First-principles data

[r²SCAN] low-density amorphous InGaZnO4 (5.53 g/cm³), Ga atom (bonded to 5 O; 3.72 Å from the defect) at an O vacancy (charge 0; the missing O was bonded to 1 In and 2 Ga; nearest metals Ga at 1.6 Å, In at 1.7 Å, Ga at 2.5 Å, Zn at 3.0 Å and Ga at 3.5 Å) (remark: such values missed their lab check; a learned potential made the glass): ⁷¹Ga QCC (C_Q) = -18.8 MHz, quadrupolar asymmetry = 0.69
[HSE06 on r2SCAN geometries] Ga2O3 with an amorphous structure, Ga atom (bonded to 5 O; to 4 O without the defect; 3.91 Å from the defect) at an O vacancy (charge 0; the missing O was bonded to 3 Ga; nearest metals Ga at 1.7 Å, Ga at 1.9 Å, Ga at 3.1 Å, Ga at 3.2 Å and Ga at 3.7 Å) (remark: such values missed their lab check; a learned potential made the glass; includes a lasting rearrangement of the glass): ⁷¹Ga QCC (C_Q) = 13.3 MHz